DFT (r2SCAN) run on 4H-SiC [P63mc], interstitial C next to interstitial H, 4H polytype, charge -1, on the C site with 4 Si at 1.88 to 1.90 Å finished: C Bader charge (mean of 2 atoms, 3.2 Å from defect centre) = -2.74 e, Bader effective charge of an individual Si atom at a distance of 3.3 Å from the defect center = 2.76 e, Bader effective charge of an individual C atom at a distance of 3.5 Å from the defect center = -2.72 e, Bader effective charge of an individual Si atom at a distance of 4.1 Å from the defect center = 2.75 e
r2SCAN on r2SCAN+rVV10 geometries run on hydroxylated m-HfO2(-111) slab with 2.3 singly coordinated and 2.3 bridge-bonded OH groups per nm² of surface, C atom (bonded to 3 H and C) of intact adsorbed EtCOOH, surface coverage 0.76 nm⁻² (remark: at best metastable, as a reacted form is lower) finished: Q_Bader of C (ground state) = 0.03 e, Bader charge on core-ionised C, counting the hole's positive charge = -1.08 e, core-hole-induced increase in the adsorbate's Bader electron count (overestimates CT) = 0.09
r2SCAN on r2SCAN+rVV10 geometries run on adsorbate-free Al(111), C atom (in C8H10O2Ru; bonded to 2 H, C and Ru; one of 2 alike) of the adsorbed product of the step Ru(dmbd)(CO)3 → Ru(dmbd)(CO)2* + CO* (dmbd = 2,3-dimethylbutadiene), surface coverage 0.91 nm⁻² (remark: the product may have lower forms) finished: Q_Bader of C (ground state) = -0.14 e, Bader charge on core-ionised C, counting the hole's positive charge = -1.22 e, core-hole-induced increase in the adsorbate's Bader electron count (overestimates CT) = 0.71, initial-state ΔBE(C 1s) range across like atoms (max − min) = 0.20 eV
r2SCAN on r2SCAN+rVV10 geometries run on Ru(0001), with a full layer of H in fcc hollows, C atom (in CHF3, which has no bond to the surface; bonded to H and 3 F) of reacted CF3 (turned into CHF3 (with H from the slab, with no bond to the surface)), coverage 0.99 per nm² (remark: other products may be lower) finished: Q_Bader of C (ground state) = 1.83 e, Bader charge on core-ionised C, counting the hole's positive charge = 0.84 e, core-hole-induced increase in the adsorbate's Bader electron count (overestimates CT) = 0.30
r2SCAN on r2SCAN+rVV10 geometries run on clean (110) surface of NiAl, C atom (in C2H5; bonded to 3 H and C) of reacted GaEt3 (split into C4H10Ga (on Al and Ni) and C2H5 (on Al and Ni)), surface coverage 1.08 nm⁻² (remark: other products may be lower) finished: Q_Bader of C (ground state) = 0.00 e, Bader charge on core-ionised C, counting the hole's positive charge = -1.10 e, core-hole-induced increase in the adsorbate's Bader electron count (overestimates CT) = 0.51
r2SCAN on r2SCAN+rVV10 geometries run on dimerized Si(100) (2×1) with a monolayer of Cl, one on each dimer atom, C atom (in C7H6O; bonded to H and 2 C; one of 5 alike) of reacted benzaldehyde (inserted into a surface Si-Si bond), surface coverage 0.85 nm⁻² (remark: other products may be lower) finished: Q_Bader of C (ground state) = 0.03 e, Bader charge on core-ionised C, counting the hole's positive charge = -1.24 e, core-hole-induced increase in the adsorbate's Bader electron count (overestimates CT) = 0.15, initial-state ΔBE(C 1s) range across like atoms (max − min) = 0.08 eV
r2SCAN on r2SCAN+rVV10 geometries run on adsorbate-free Ir(111), C atom (bonded to 3 C, and to Ir of the surface) of intact adsorbed (1,3-cyclohexadiene)(methylcyclopentadienyl)iridium, surface coverage 0.98 nm⁻² (remark: partly dissociated, with a bond stretched by over 18%) finished: Q_Bader of C (ground state) = -0.05 e, Bader charge on core-ionised C, counting the hole's positive charge = -1.13 e, core-hole-induced increase in the adsorbate's Bader electron count (overestimates CT) = 0.95
r2SCAN on r2SCAN+rVV10 geometries run on O-terminated TiN(111) (1 ML of O on the sites of the next N layer, with H on one third of the O atoms), C atom (in C6H20N3Sn, which has no bond to the surface; bonded to 3 H and N; one of 6 alike) of reacted Sn(NMe2)4 (split into C6H20N3Sn (with H2 from the slab, with no bond to the surface) and C2H7N (with H from the slab, with no bond to the surface)), surface coverage 1.08 nm⁻² (remark: an idealized termination; other products may be lower) finished: Q_Bader of C (ground state) = 0.32 e, initial-state ΔBE(C 1s) range across like atoms (max − min) = 0.76 eV
r2SCAN on r2SCAN+rVV10 geometries run on clean β-Ga2O3(010) surface, C atom (in C3H9Si; bonded to 3 H and Si; one of 3 alike) of the adsorbed product of the step SiMe3(NMe2) → SiMe3* + NMe2*, surface coverage 0.73 nm⁻² (remark: the surface is metastable, as it has a lower form; the product may have lower forms) finished: Q_Bader of C (ground state) = -0.79 e, Bader charge on core-ionised C, counting the hole's positive charge = -1.43 e, core-hole-induced increase in the adsorbate's Bader electron count (overestimates CT) = 0.12, initial-state ΔBE(C 1s) range across like atoms (max − min) = 0.15 eV
r2SCAN on r2SCAN+rVV10 geometries run on bare α-Al2O3(0001), C atom (bonded to H, C and N; C-C 1.37 Å, C-N 1.37 Å) of intact adsorbed pyrrole, coverage 0.73 per nm² finished: Q_Bader of C (ground state) = 0.34 e, Bader charge on core-ionised C, counting the hole's positive charge = -0.74 e, core-hole-induced increase in the adsorbate's Bader electron count (overestimates CT) = 0.11
r2SCAN on r2SCAN+rVV10 geometries run on dried amorphous SiO2, with strained, exposed Si and 1.4 free OH per nm², C atom (bonded to 3 H and N; one of 2 alike) of intact adsorbed 1,3-dimethylimidazol-2-ylidene, coverage 0.69 per nm² (remark: one small patch, and a learned potential made the glass; the surface is metastable, as it has a lower form) finished: Q_Bader of C (ground state) = 0.38 e, Bader charge on core-ionised C, counting the hole's positive charge = -0.72 e, core-hole-induced increase in the adsorbate's Bader electron count (overestimates CT) = 0.09, initial-state ΔBE(C 1s) range across like atoms (max − min) = 0.09 eV
r2SCAN on r2SCAN+rVV10 geometries run on Mo(110)-(2×1)-O (θ = 1/2, 3-fold hollow sites), C atom (in C6H6Mo; bonded to H, 2 C and Mo; one of 6 alike) of reacted Mo(C6H6)2 (split into C6H6Mo (on Mo and O) and C6H6 (with no bond to the surface)), surface coverage 0.89 nm⁻² (remark: other products may be lower) finished: Q_Bader of C (ground state) = -0.14 e, Bader charge on core-ionised C, counting the hole's positive charge = -1.28 e, core-hole-induced increase in the adsorbate's Bader electron count (overestimates CT) = 0.85, initial-state ΔBE(C 1s) range across like atoms (max − min) = 0.26 eV
r2SCAN on r2SCAN+rVV10 geometries run on β-Si3N4(0001) surface with 6.0 OH and 6.0 NH groups per nm², C atom (in C3H9Si; bonded to 3 H and Si; one of 3 alike) of the adsorbed product of the step O-H* + SiMe3(NMe2) → O-SiMe3* + HNMe2, surface coverage 0.67 nm⁻² (remark: the surface is metastable, as it has a lower form; the product may have lower forms) finished: Q_Bader of C (ground state) = -0.77 e, Bader charge on core-ionised C, counting the hole's positive charge = -1.42 e, core-hole-induced increase in the adsorbate's Bader electron count (overestimates CT) = 0.08, initial-state ΔBE(C 1s) range across like atoms (max − min) = 0.11 eV
r2SCAN on r2SCAN+rVV10 geometries run on clean amorphous InGaZnO4, C atom (bonded to 3 H and N; one of 6 alike) of intact adsorbed HfCp(NMe2)3, surface coverage 0.86 nm⁻² (remark: one small patch, and a learned potential made the glass) finished: Q_Bader of C (ground state) = 0.33 e, Bader charge on core-ionised C, counting the hole's positive charge = -0.80 e, core-hole-induced increase in the adsorbate's Bader electron count (overestimates CT) = 0.15, initial-state ΔBE(C 1s) range across like atoms (max − min) = 0.79 eV
r2SCAN on r2SCAN+rVV10 geometries run on clean C54-TiSi2(001) slab, C atom (bonded to O and W; C-O 1.14 Å, C-W 2.08 Å) of intact adsorbed W(CO)6, surface coverage 0.64 nm⁻² (remark: the thin slab distorts; the surface is metastable, as it has a lower form; at best metastable, as a reacted form is lower) finished: Q_Bader of C (ground state) = 0.97 e, Bader charge on core-ionised C, counting the hole's positive charge = 0.31 e, core-hole-induced increase in the adsorbate's Bader electron count (overestimates CT) = 0.90
r2SCAN on r2SCAN+rVV10 geometries run on bare W(110), C atom (in C8H24N4Ta; bonded to 3 H and N, and to W of the surface) of reacted Ta(NMe2)5 (split into C8H24N4Ta (on W) and C2H6N (on W)), coverage 0.88 per nm² (remark: other products may be lower) finished: Q_Bader of C (ground state) = 0.19 e, Bader charge on core-ionised C, counting the hole's positive charge = -0.84 e, core-hole-induced increase in the adsorbate's Bader electron count (overestimates CT) = 0.64